First-principles data

formula & space group & experiment & theory & remark & result \\
\hline
GaP (gallium phosphide) & - & refractive index = 3.32 & BLYP & of the electrons alone, at long wavelengths & refractive index n 3.36; optical birefringence 0.000 \\
CdI2-type VCl2 & P-3m1 & - & r2SCAN0 & - & volume per atom 23.0 A^3/atom \\